We ran r2SCAN on HSE06 geometries on an Al_Hf-Al_Hf pair in ordered Hf0.5Zr0.5O2 (Pc) (polar orthorhombic phase, Hf and Zr in alternate (001) planes, charge -1, spin 1/2, about C1 symmetry, nucleus: Zr with 7 O at 2.05 to 2.35 Å, 3.52 Å from the atom with the most spin) (remark: this charge is never the stable one) and found that its ⁹¹Zr nuclear quadrupole coupling constant (NQCC) is -26.4 MHz and its atomic spin population (Voronoi partitioning) is -0.001 electrons.
We ran HSE06 on a Ge_Zr-N_O pair in monoclinic ZrO2 (P2_1/c) (charge 0, spin 1/2, on the O site with 3 Zr at a mean 2.09 Å, about C1 symmetry, nucleus: Zr with 6 O at 2.05 to 2.31 Å and 1 N at 2.25 Å, 2.25 Å from the atom with the most spin) (remark: this charge is never the stable one) and found that its ⁹¹Zr nuclear quadrupole coupling constant (NQCC) is -28.3 MHz, its EFG asymmetry parameter η is 0.77, its atomic spin population (Voronoi partitioning) is -0.009 electrons, its integrated s spin density inside the atomic PAW sphere is -0.003 electrons, its p-projected spin magnetization within the atom's PAW sphere is -0.001 electrons and its d-orbital spin population in the atom's PAW sphere is -0.009 electrons.